formula	space group	case	functional	remark	result
diamond-cubic Ge	Fd-3m	C on Ge's site next to S on Ge's site, at the measured lattice, charge +1, spin 1/2, about C3v symmetry, nucleus: Ge with 4 Ge at 2.44 to 2.45 Å, 6.37 Å from the atom with the most spin, mean of 3 alike	PBEsol on HSE06 geometries	-	net spin on the atom (in its Voronoi cell) 0.009 electrons
α-cristobalite SiO2(101) with a single-silanol density of 4.9 nm⁻²	-	band of the symmetric C-H stretch of CH3 bonded to Si (3 modes per cell) at the reacting site before the step O-SiMe3* + ZrCl4 → O-ZrCl3* + SiMe3Cl (earlier: SiMe3(NMe2) binds at O-H and loses NMe2 as HNMe2), 1.6 nm² supercell	r2SCAN+rVV10	not checked against measurements	infrared intensity (per cell, field normal to the surface) 2.1 km/mol
Rh(211) substrate under thermal ALD cycles of Rh(MeCp)(chd) followed by HCOOH	-	doses: 10 Pa for 2 s then 100 Pa for 10 s, with 5 s purges, chd: 1,3-cyclohexadiene	a mean-field microkinetic model on rev-vdW-DF2 (worse than guessing on published processes)	this model missed its lab check; every site acts as a step edge in the model; the precursor already loosens a ligand as it lands; the model has no sink for the precursor's carbon, so any that stays limits growth; by-products leave only because the model's crowding weakens their binding; unlimited, CVD-like growth from an endless supply of gas, with solid C favoured	net Rh growth per cycle (400 °C) 39 atoms/nm²
interstitial H near the interface of pseudomorphic Ge on Si(001)	-	4.1 Å into Si from interface 1, 2 Si bonds at q = +1, 1 Si bonds at q = -1	HSE06	one site in one model; one charge is only metastable; its depth differs with its charge; this method missed its lab check; includes rebonding	vertical level above valence band of Ge (charge 0 to +1) -0.08 eV; relaxation energy after the vertical transition (charge 0 to +1) 0.06 eV; mass-weighted displacement ΔQ between the charge states (+1/0) 6.2 amu^½ Å
non-crystalline In-Ga oxide of metal composition In:Ga = 2:1	-	O atom (bonded to 2 In and 1 Ga at 1.82 to 2.06 Å), defect-free, melt-quenched sample 7	r²SCAN	such values missed their lab check; a learned potential made the glass	quadrupole coupling C_Q of ¹⁷O 4.80 MHz; field-gradient asymmetry η 0.39
freestanding (111)-oriented monoclinic Hf0.5Zr0.5O2 (P21/c) thin film with a thickness of 6 cation layers	-	Hf and Zr in alternate planes, bare, doped with 2 N for O and 1 O vacancy per 49 Å² cell, dopants in the outermost cation layer	one-shot HSE06 on r2SCAN+rVV10 orbitals and geometries	not checked against measurements	solution energy (taking up NH3 and giving off H2O) 2.470 eV per N
reconstructed C54 TiSi2(001) slab with 15.3 Br per nm² adsorbed	-	surface unit cell of 1.57 nm²	r2SCAN+rVV10	a lower structure may exist; a rebuilt layer, which a real surface needn't reach; from a provisional projection; r2SCAN+rVV10's magnetism here may be an artefact	mean ICOHP of the intact back bonds to Si, Ti before the modification (surface Ti bonded to 1 Br of the added atoms) -1.62 eV; mean ICOHP of the intact back bonds to Si, Ti after the modification (surface Ti bonded to 1 Br of the added atoms) -1.59 eV
monoclinic HfO2	P21/c	Ba on Hf's site next to a vacancy of O, charge -3, spin 1/2, on the O site with 3 Hf at a mean 2.08 Å, about C1 symmetry, nucleus: O with 3 Hf at 2.06 to 2.11 Å, 3.69 Å from the atom with the most spin	DD-PBE0 on HSE06 geometries	-	isotropic ¹⁷O hyperfine coupling a -24.5 MHz; axial ¹⁷O hyperfine coupling b (A∥ = a + 2b) -4.28 MHz; quadrupole coupling eQVzz/h of ¹⁷O 1.30 MHz; net spin on the atom (in its Voronoi cell) 0.069 electrons